Compound & Space group & Case & Theory & Remark & Result \\
\hline
gray selenium & - & substitutional Mg, 3.7% Mg substitution & r²SCAN+rVV10 & - & lattice constant c 5.029 Å; mean distance from the doped site to its 2 nearest neighbours 2.595 Å; change in volume per atom -1.650 % \\
tellurium & P3$_1$21 & substitutional Ca, 11.1% Ca substitution & DFT (r2SCAN) & - & lattice constant c 5.774 Å; mean distance from the doped site to its 2 nearest neighbours 3.165 Å; change in volume per atom -2.360 % \\
BaAu$_2$O$_2$ & Fddd & - & DFT (r2SCAN) & doubtful & lattice constant c 10.61 Å \\
γ-GaSe & R3m & In substituting for Ga (site 2 of 2), 1 in 14 & r²SCAN+D3(BJ) & doubtful & lattice constant c 24.21 Å \\
chalcopyrite silver aluminium selenide & I$\bar{4}$2d & C dopant on a Se site, on 1 of 16 sublattice sites & hybrid DFT (HSE06) & - & lattice constant c 10.87 Å; mean distance from the doped site to its 4 nearest neighbours 2.075 Å; change in volume per atom -4.003 % \\
BaAu2Bi4 & P42/mnm & Mg substituting for Bi, 12.5% Mg & DFT (r2SCAN) & - & lattice constant c 4.670 Å; mean distance from the doped site to its 4 nearest neighbours 2.901 Å; change in volume per atom -2.463 % \\
Sr$_2$Pt$_4$Ga$_3$As & C222 & Ni dopant on a Pt site (site 1 of 3), on 1 of 12 sublattice sites & DFT (r2SCAN) & - & lattice constant c 9.910 Å; mean distance from the doped site to its 4 nearest neighbours 2.449 Å; change in volume per atom -0.709 % \\
LuAl$_3$C$_3$ & P6$_3$/mmc & Zn dopant on an Al site (4-fold site), 16.7% Zn substitution & DFT (r2SCAN) & doubtful & lattice constant c 17.04 Å \\